Computed values

With r2SCAN+rVV10, we obtain for AlMe2Cl adsorbed on bare Si(100), with buckled dimers (p(2×2)) (coverage 0.85 per nm², intact) (remark: partly dissociated, with a bond stretched by over 18%; at best metastable, as a reacted form is lower in r2SCAN+rVV10) an E_def,surf of 0.30 eV, a distortion energy of the adsorbate, E_dist,ads of 1.30 eV, an interaction energy between the deformed adsorbate and the deformed surface of -3.58 eV and a change in nonlocal dispersion energy on adsorption of -0.27 eV.
Calculations on the reaction Si-N + HF → Si-F + H-N of one molecule with one Si-N bond in hydrogenated silicon nitride glass (SiN:H, H atomic fraction 20%) represented by Si44N62H26 (at one 1.8 Å bond picked as typical, with the attacked Si bonded to 4 N, and the leaving N to 3 Si at angles of 113° and 140° to the bond, at the transition state) with r2SCAN+rVV10 (remark: the glass is a bond-switching model; the attacked bond doesn't fully break; a higher saddle may lie on the way) yield a QTAIM charge of the attacked Si center of 3.07 e, a QTAIM charge of the leaving N atom of -2.12 e, a Bader charge on the F atom of the molecule of -0.82 e and an atoms-in-molecules (AIM) net charge of the transferred hydrogen of 0.55 e.
Calculations on a Cl atom (bonded to W, and to Ru of the surface; one of 2 alike) of intact adsorbed WCl5 on bare Ru(0001) (coverage 0.99 per nm²) with RPBE ΔSCF on r2SCAN+rVV10 geometries (remark: its lab check passed, but had no case like this; at best metastable, as a reacted form is lower) yield an EB(Cl 2p3/2) (EF = 0, calibrated to one experimental line) of 198.92 eV.
With LAK on r2SCAN geometries, we obtain for a Ga atom (bonded to 5 O; 3.21 Å from the defect) at interstitial H (charge -1; as a hydroxyl; nearest metals Ga at 2.3 Å, Ga at 2.5 Å, Ga at 2.6 Å, Ga at 2.9 Å and Ga at 3.2 Å) in amorphous Ga2O3 (remark: such values missed their lab check; a learned potential made the glass; metals trap two of the electrons, and in HSE06 such forms are almost never as stable as charge +1; includes a lasting rearrangement of the glass) a ⁷¹Ga quadrupole coupling C_Q (eQV_zz/h) of 21.3 MHz.